First-principles data

Calculations on zirconium pyroarsenate (ZrAs2O7) (#14) with r²SCAN yield a ΔE_f of -2.05 eV/atom. Calculations on C12H10Br2N2Zn (#2) with r²SCAN+rVV10 yield a ΔE_f of -0.11 eV/atom. With r²SCAN, we obtain for ordered Ba0.5Sr0.5Sn (#26) a ΔE_f of -0.79 eV/atom. With r²SCAN, we obtain for Pt3Hf3As4 (#220) a ΔE_f of -0.91 eV/atom. With r²SCAN+U, we obtain for GaVF4 (C2/c) a ΔE_f of -2.69 eV/atom. Calculations on Ni2Cu2Zn (C2/m) with r²SCAN yield a ΔE_f of -0.06 eV/atom. With r²SCAN, we obtain for SnRh3Na3O8 (#166) a ΔE_f of -1.41 eV/atom. Calculations on germanium monosulfide (GeS) (#83) with r²SCAN+rVV10 yield a ΔE_f of -0.20 eV/atom. Measurements on GeS (orthorhombic, Pnma) find a formation enthalpy of -69 kJ/mol, or -0.358 eV/atom. With r²SCAN, we obtain for CaFeRuP2 (I-4m2) a ΔE_f of -0.84 eV/atom. With r²SCAN+U+rVV10, we obtain for (NH4)2CrF5 (Pnma) a ΔE_f of -1.51 eV/atom. With r²SCAN, we obtain for CoAcPH (#129) a ΔE_f of -0.91 eV/atom. Calculations on Ga6Ir4Ca (#121) with r²SCAN yield a ΔE_f of -0.48 eV/atom. Calculations on ordered HfVGe0.5Si0.5 (#99) with r²SCAN yield a ΔE_f of -0.74 eV/atom. With r²SCAN, we obtain for PtMgPr2O6 (#14) a ΔE_f of -2.69 eV/atom. With r²SCAN, we obtain for Rh3RuV2 (#10) a ΔE_f of -0.32 eV/atom. With r²SCAN, we obtain for NbSc (#11) a ΔE_f of 0.10 eV/atom.